First-principles data

formula  case  method  remark  quadrupole coupling C_Q of ¹⁷O [MHz]
a-InGaZnO4 (cooling rate 3 K/ps)  O atom (bonded to 1 In, 1 Ga and 2 Zn; to 1 In, 1 Ga and 1 Zn without the defect; 3.87 Å from the defect) at an O vacancy (charge +2; the missing O was bonded to 2 Ga and 2 Zn; nearest metals Ga at 2.1 Å, Zn at 2.2 Å, Zn at 2.3 Å, Ga at 2.3 Å and In at 3.4 Å)  HSE06 on r²SCAN geometries  such values missed their lab check; a learned potential made the glass; the sign means little, as η is near 1  -3.12